[a mean-field microkinetic model on optB88-vdW//rev-vdW-DF2 (worse than guessing on published processes)] Ru(TMM)(p-cymene)/N2O thermal ALD process for Ru on Ru(0001), doses: 10 Pa for 2 s then 100 Pa for 10 s, with 5 s purges, cymene: p-cymene, tmm: trimethylenemethane (remark: this model missed its lab check; the model has no sink for the precursor's carbon, so any that stays limits growth; self-limited growth): net areal density of Ru atoms added per cycle at 400 °C = 1.6 atoms/nm²
[a mean-field microkinetic model on optB88-vdW//rev-vdW-DF2 (worse than guessing on published processes)] thermal ALD of RuSi on Ru/Si-terminated CsCl-type RuSi(110) from Ru(Me-amd)2(CO)2, then SiH3N(CH3)2, doses: 10 Pa for 2 s then 100 Pa for 10 s, with 5 s purges, Me-amd: N,N'-dimethylacetamidinate (remark: this model missed its lab check; growth from the precursor alone may be false; the model has no sink for the precursor's carbon, so any that stays limits growth; no growth of RuSi, with solid Si3N4 favoured; that may be false, as this functional puts deposition too far uphill): net areal density of Ru atoms added per cycle at 100 °C = 0.00 atoms/nm², net areal density of Si atoms added per cycle at 100 °C = 0.00 atoms/nm²